First-principles data

r2SCAN+rVV10 gives h-BN (-3% (0001) biaxial strain) a mean electron effective mass of 0.54 m_e.
LDA gives CsNaPdSi2 (space group P-6m2) (remark: doubtful: the gap is so narrow that the bands may be inverted) a mean electron effective mass of 0.33 m_e.
r2SCAN predicts that tetragonal LiBSe2 (space group I-42d) (-0.5% [001] uniaxial strain) has a mean electron effective mass of 0.40 m_e.
r2SCAN+D3(BJ) predicts that rhombohedral Sn6H12N3OP (space group R3m) has a mean electron effective mass of 0.77 m_e.
mBEEF gives orthorhombic SnGeO4 (space group Cmmm) (+1.2% (100) biaxial strain) a mean electron effective mass of 0.20 m_e.
HSEsol predicts that tetragonal Rb2PbBr2I2 (space group I4/mmm) has a mean electron effective mass of 0.25 m_e.
HSE06 gives Ba3ZnP2O (space group P4/mmm) (at 4.5 GPa) a mean electron effective mass of 0.41 m_e.
r2SCAN predicts that orthorhombic Zn3SSeTe (space group Imm2) (-3% [010] uniaxial strain) has a mean electron effective mass of 0.14 m_e.
r2SCAN predicts that Cs3MoO3H3 (space group R3) has a mean electron effective mass of 1.17 m_e.
rev-vdW-DF2 predicts that triclinic C16H4F10N4 (space group P-1) has a mean electron effective mass of 3.46 m_e.
LDA predicts that hexagonal ZnCN2 (space group P63/mmc) has a mean electron effective mass of 0.46 m_e.
rVV10 predicts that C18H16S2 (space group P21/c) (at 4.5 GPa) has a mean electron effective mass of 2.25 m_e.
LDA gives monoclinic GeFBr (space group P21/m) (lattice fixed to that of SnFBr) a mean electron effective mass of 0.73 m_e.
r2SCAN gives anti-La2O3-type Mg3N2 a mean electron effective mass of 0.20 m_e.
HSE06 predicts that tetragonal Cs2TlCl5 (space group I4mm) (+1.5% [110] uniaxial strain) has a mean electron effective mass of 0.72 m_e.
r2SCAN predicts that monoclinic CaGe4O9 (space group C2) (-1% (010) biaxial strain) has a mean electron effective mass of 0.36 m_e.
r2SCAN gives trigonal AgGaS2 (space group P3m1) (+3% [11-20] uniaxial strain) (remark: doubtful: the cells may differ in a second way, such as a distortion that only some of them made, so their differences needn't come from the stated change) a mean electron effective mass of 0.47 m_e.
HSE06 gives rhombohedral NaScAg2Cl6 (space group R3) (at a pressure of 6 GPa) (remark: doubtful) a mean electron effective mass of 2.43 m_e.
PBEsol+D3(BJ) predicts that CsAlTe2 (space group C2/c) has a mean electron effective mass of 0.67 m_e.
r2SCAN gives rhombohedral InGa4Al2P7 (space group R3m) (remark: doubtful) a mean electron effective mass of 0.40 m_e.
r2SCAN+rVV10 predicts that C4H10F4GeS2 (space group P21/c) (remark: doubtful) has a mean electron effective mass of 3.36 m_e.
LDA predicts that trigonal AgIrS2 (space group P-3m1) (remark: doubtful: it relaxed to a cell whose proportions differ from the given one's by over 8%) has a mean electron effective mass of 0.23 m_e.
r2SCAN+D3(BJ) predicts that thiourea (CH4N2S) (space group Pnma) (at a pressure of 6 GPa) has a mean electron effective mass of 1.18 m_e.
Measurements on KTaO3 (phase not stated) find an electron mass of 0.8 m_e (n-type, slightly oxygen-deficient, from transport, transport measurements). LDA gives orthorhombic KTaO3 (space group Cmmm) a mean electron effective mass of 0.45 m_e.
HSE06 predicts that tetragonal Pb4ZnS5 (space group I4) has a mean electron effective mass of 0.27 m_e.
r2SCAN gives high-temperature La2WO6 ((001) biaxial strain, ε∥ = -2.25%, ε⊥ = 0) a mean electron effective mass of 1.59 m_e.
Measurements on unstrained InS (orthorhombic, Pnnm) find an electron mass of 0.4 m_e. r2SCAN predicts that orthorhombic InS (space group Pnnm) (+1.5% [100] uniaxial strain) has a mean electron effective mass of 0.39 m_e.
r2SCAN predicts that monoclinic Na2ScBiSe2S2 (space group P2/m) (remark: doubtful) has a mean electron effective mass of 0.80 m_e.
AK13 predicts that orthorhombic InAl2GaP3Sb (space group Imm2) has a mean electron effective mass of 0.25 m_e.
MS1 gives CS2 (space group Cmce) (at 1.5 GPa) (remark: doubtful) a mean electron effective mass of 0.93 m_e.
r2SCAN+D3(BJ) predicts that Ba2Ag2ZnO2S2 (space group I4/mmm) has a mean electron effective mass of 0.22 m_e.
optB88-vdW gives hexagonal SnC (space group P63mc) (-0.8% [11-20] uniaxial strain) a mean electron effective mass of 0.11 m_e.